rev-vdW-DF2 predicts that CF2 on unpassivated, bare Ta(110) (coverage 0.81 per nm², reacted: split into CF (on Ta) and F (on Ta), 1 C-F bond opened) (remark: the same calculation in r2SCAN+rVV10 missed its lab check; other products may be lower) has a reaction energy for chemisorption from the gas, with reaction at the surface (negative = exothermic) of -5.62 eV.

r2SCAN+rVV10 predicts that H2O adsorbed on bare θ-TaN(0001), ending in Ta (coverage 1.12 per nm², reacted: split into O (on Ta) and 2 × H (on Ta), 2 O-H bonds opened) (remark: this method missed its lab check; the surface is metastable, as it has a lower form; other products may be lower) has a reaction energy for chemisorption from the gas, with reaction at the surface (negative = exothermic) of -5.94 eV.

r2SCAN+rVV10 gives Si(100)-(2×1) with one Cl on each dimer atom and adsorbed SiH2I2 (coverage 0.85 per nm², reacted: split into SiH2ClI (with Cl from the surface, unbound) and I (on Si), 1 I-Si bond opened) (remark: not checked against measurements; other products may be lower) a reaction energy for chemisorption from the gas, with reaction at the surface (negative = exothermic) of -0.47 eV.

rev-vdW-DF2 predicts that HexSH adsorbed on Mo(110), with half a layer of O in threefold hollows (2×1) (coverage 0.89 per nm², reacted: split into C6H13S (on Mo) and H (on Mo), 1 S-H bond opened) (remark: not checked against measurements; other products may be lower) has a reaction energy for chemisorption from the gas, with reaction at the surface (negative = exothermic) of -2.51 eV.

rev-vdW-DF2//r2SCAN+rVV10 gives SiMe2Cl2 adsorbed on hydroxylated monoclinic ZrO2(-111), with 4.5 bridging OH per nm² (coverage 0.75 per nm², reacted: split into SiC2H6Cl (on O) and Cl (on Zr), 1 Si-Cl bond opened) (remark: not checked against measurements; other products may be lower) a reaction energy for chemisorption from the gas, with reaction at the surface (negative = exothermic) of -1.81 eV.

rev-vdW-DF2//r2SCAN+rVV10 predicts that AlMe3 adsorbed on hydroxylated rutile SnO2(110), with 4.7 terminal OH and 4.7 bridging OH per nm² (coverage 0.78 per nm², reacted: split into AlCH3 (on O) and C2H6 (unbound), 2 Al-C bonds opened and 1 C-C bond formed) (remark: not checked against measurements; electrons probably enter the slab's conduction band, so it's sensitive to the cell and method; depends on the slab's thickness; counts from the monomer, though the vapour can be largely dimers; other products may be lower) has a reaction energy for chemisorption from the gas, with reaction at the surface (negative = exothermic) of -2.64 eV.

RPBE-D3//r2SCAN+rVV10 predicts that Hf(NEt2)4 adsorbed on amorphous SiO2 with 4.1 OH per nm² (coverage 0.34 per nm², reacted: HfC16H41N4 (with H from the surface, on O)) (remark: the same calculation in r2SCAN+rVV10 missed its lab check; one small patch, and a learned potential made the glass; the surface is metastable, as it has a lower form; other products may be lower) has a reaction energy for chemisorption from the gas, with reaction at the surface (negative = exothermic) of -2.22 eV.

r2SCAN+rVV10 predicts that B2H6 adsorbed on fluorinated monoclinic HfO2(001) with 7.6 bridging F per nm² (coverage 0.95 per nm², reacted: 1 of its B on 1 O, 1 of its B on 1 Hf, 1 of its H on 1 Hf, rearranged, and in the adsorbate 1 B-H bond opened) (remark: not checked against measurements; one of several forms of this termination; the surface is metastable, as it has a lower form; other products may be lower) has a reaction energy for chemisorption from the gas, with reaction at the surface (negative = exothermic) of -0.89 eV.